crystal	space group	system	functional	remark	result
RbCaCl3 (rubidium calcium chloride)	P4/mbm, No. 127	-	LDA	doubtful: it includes the strain energy of another functional's geometry	formation enthalpy -2.43 eV per atom
Np4S3O	Pm-3m, No. 221	-	SevenNet-l3i5 (machine-learned potential)	-	atomic volume 19.9 Å3/atom
SrS3 (strontium trisulfide)	-	(100) thin film, thickness ≈ 13 Å, Se substituted for the outermost S	BEEF-vdW	-	E_vac − E_CBM 4.26 eV
Fe5Co2Pt2Ni	P4mm	(110) surface, 3.8 Å film	GGA-PBEsol	-	γ_surf 2.51 J m⁻²
TaPd2	I4/mmm	(001) surface, 8.4 Å film	r²SCAN	-	work function 5.06 eV
Sc3TlB	R-3m, No. 166	Se_B defect, 1/7 substitution	rev-vdW-DF2	doubtful: it includes the strain energy of another functional's geometry	substitutional energy -2.38 eV
SrMgZnSb2O8	P3	-	HSE	-	formation enthalpy -1.84 eV per atom
PbSnS2	P2_1/c, No. 14	2D sheet, number of layers: 1	BEEF-vdW	-	E_vac − E_CBM 3.16 eV
ordered Sn0.1Si0.9	I-4, No. 82	Ga_Sn defect, 1/4 substitution	MACE-MPA-0 (machine-learned potential)	-	substitutional energy -0.10 eV
CoPd2(001) surface	I4/mmm, No. 139	d_slab = 16.6 Å	r²SCAN	-	γ_surf 1.43 J m⁻²
ordered Sn0.25Ge0.625Si0.125	Pm, No. 6	-	r2SCAN+SOC	-	near-Fermi-level density of states (DOS, window half-width ≈ 0.4 eV) 0.049 states/eV per atom
VPt3S3Se5	Cm, No. 8	2D sheet, number of layers: 2	rVV10	doubtful	ionization energy 5.41 eV
Mn2FeAs(110) surface	F-43m, No. 216	d_slab = 10.0 Å	LDA	doubtful	magnetic moment 0.54 μ_B/atom
Au7AgIn2Sn2	C2/m, No. 12	Ge_Sn defect, 1/4 substitution	GGA-PBEsol	-	substitutional energy 0.58 eV
Pb2Sn2SeTe3	C2/m, No. 12	-	PET-MAD-S 1.6 (machine-learned potential)	-	G_VRH 21.16 GPa; Young's modulus (Voigt–Reuss–Hill average) 54.08 GPa; Poisson's ratio (Voigt–Reuss–Hill average) 0.278; aggregate compressional wave velocity VP 3.110 km/s; S-wave velocity of the polycrystalline material 1.724 km/s; elastic Debye temperature θD 179.2 K
CsPtF6	R-3m, No. 166	-	GGA-PBEsol	-	compression modulus 13 GPa